Computed values

DFT (LDA) gives Cs2Ga2As2O [C2/m, No. 12] (+4.5% shear strain between [100] and [010]) an E(ε) − E(0) of 4.149 meV per atom and a τ_shear of 1.177 GPa. PET-OMat-S (machine-learned potential) predicts that Cd2OTe [I-42d] (+1.5% biaxial strain in the (001) plane) has an E(ε) − E(0) of 0.841 meV per atom and a ⟨σ∥⟩ (tension positive) of 0.391 GPa. LAK gives rock-salt ScN [Fm-3m, No. 225] (+3% biaxial strain in the (110) plane) an E(ε) − E(0) of 30.09 meV per atom and a ⟨σ∥⟩ (tension positive) of 13.21 GPa. PET-MAD-S 1.6+D3(BJ) (machine-learned potential) predicts that CdZnGeSe4 [I-4] (+1.2% uniaxial strain along [100]) has an E(ε) − E(0) of 0.449 meV per atom and a uniaxial normal stress (compression negative) of 0.432 GPa. MACE-MPA-0 (machine-learned potential) gives MnFeAl2 [P4/mmm] (+2% biaxial strain in the (100) plane) an E(ε) − E(0) of 4.722 meV per atom and a ⟨σ∥⟩ (tension positive) of 3.053 GPa. r2SCAN+rVV10 gives beta-cristobalite SiO2 [I-42d, No. 122] (+2% uniaxial strain along [110], other dimensions held) an E(ε) − E(0) of 0.399 meV per atom and a uniaxial normal stress (compression negative) of 1.093 GPa. GFN1-xTB (tight binding) predicts that InAlP2 [P-4m2] (+1.5% biaxial strain in the (110) plane) has an E(ε) − E(0) of 2.788 meV per atom and a ⟨σ∥⟩ (tension positive) of 1.242 GPa. DFT (r2SCAN) predicts that Rb2SeCl4IBr [I4mm, No. 107] (-1.2% biaxial strain in the (110) plane) has an E(ε) − E(0) of 0.731 meV per atom and a ⟨σ∥⟩ (tension positive) of -0.315 GPa. DFT (r2SCAN) predicts that rutile SnO2 [P42/mnm] (+2.4% biaxial strain in the (110) plane) has an E(ε) − E(0) of 22.18 meV per atom and a ⟨σ∥⟩ (tension positive) of 11.63 GPa. PET-MAD-S 1.6 (machine-learned potential) gives La3ZnIn2 [P4/mmm, No. 123] (+0.75% biaxial strain in the (001) plane) an E(ε) − E(0) of 0.155 meV per atom and a ⟨σ∥⟩ (tension positive) of 0.117 GPa. AM05 predicts that NaLiSrSiO4 [I-4, No. 82] (-1% biaxial strain in the (001) plane) has an E(ε) − E(0) of 1.077 meV per atom and a ⟨σ∥⟩ (tension positive) of -1.453 GPa. PET-OMat-S (machine-learned potential) gives D022 NbAl3 [I4/mmm] (-0.5% uniaxial strain along [100]) an E(ε) − E(0) of 0.215 meV per atom and a uniaxial normal stress (compression negative) of -0.856 GPa. DFT (PBEsol) predicts that Hg2Cd3S4Se [R3m] (+3% biaxial strain in the (0001) plane, other dimensions held) has an E(ε) − E(0) of 17.88 meV per atom and a ⟨σ∥⟩ (tension positive) of 3.504 GPa. SCAN+rVV10 predicts that ZrTi2Pt3Si3 [P3m1, No. 156] (+2% biaxial strain in the (0001) plane) has an E(ε) − E(0) of 13.53 meV per atom and a ⟨σ∥⟩ (tension positive) of 6.224 GPa. MS0 gives HfTiN2S [I4mm, No. 107] (+0.5% biaxial strain in the (001) plane) an E(ε) − E(0) of 0.478 meV per atom and a ⟨σ∥⟩ (tension positive) of 1.157 GPa. DFT (r2SCAN) gives Na2CdSnS4 [I-4] (+3.38% shear strain between [110] and [001]) an E(ε) − E(0) of 1.597 meV per atom and a τ_shear of 0.568 GPa. r2SCAN+D3(BJ) gives BaYF5 [P4/mmm, No. 123] (-0.75% biaxial strain in the (001) plane) an E(ε) − E(0) of 1.023 meV per atom and a ⟨σ∥⟩ (tension positive) of -1.582 GPa. r2SCAN+D3(BJ)-ATM+SOC predicts that orthorhombic perovskite SrZrO3 [Pnma, No. 62] (-1% biaxial strain in the (001) plane) has an E(ε) − E(0) of 2.508 meV per atom and a ⟨σ∥⟩ (tension positive) of -2.941 GPa. GFN1-xTB (tight binding) gives ordered PbSe0.5Te0.5 [R-3m, No. 166] (-3% biaxial strain in the (0001) plane) an E(ε) − E(0) of 12.94 meV per atom and a ⟨σ∥⟩ (tension positive) of -2.367 GPa. DFT (r2SCAN) predicts that zinc-blende ZnTe (+1.5% shear strain between [110] and [001]) has an E(ε) − E(0) of 0.673 meV per atom and a τ_shear of 0.505 GPa. DFT (r2SCAN) gives wolframite InTaO4 [P2/c, No. 13] (-1% biaxial strain in the (001) plane) an E(ε) − E(0) of 2.347 meV per atom and a ⟨σ∥⟩ (tension positive) of -3.150 GPa. PET-MAD-S 1.6 (machine-learned potential) gives AlBAsSb [Pmm2, No. 25] (-1% biaxial strain in the (001) plane) an E(ε) − E(0) of 1.643 meV per atom and a ⟨σ∥⟩ (tension positive) of -1.292 GPa. DFT (PBEsol) gives Be3ZnSeTe3 [Pm, No. 6] (+2% biaxial strain in the (100) plane) an E(ε) − E(0) of 7.262 meV per atom and a ⟨σ∥⟩ (tension positive) of 2.544 GPa. DFT (r2SCAN) predicts that MgZrTeO6 [P312, No. 149] (+3% biaxial strain in the (11-20) plane, other dimensions held) has an E(ε) − E(0) of 15.74 meV per atom and a ⟨σ∥⟩ (tension positive) of 6.245 GPa.